Calculated properties

| formula | space group | functional | remark | excess enthalpy over a mechanical mixture of Fm3̄m NaH and Fm3̄m KH [meV atom⁻¹] |
|---|---|---|---|---|
| K₃NaH₄ | Pm3̄m, #221 | PET-OMAD-S (machine-learned potential) | doubtful: the cell and its end members may not have kept one structure | 30.15 |
| KNa₃H₄ | Pm3̄m, #221 | PBE+D3(BJ) | - | 56.02 |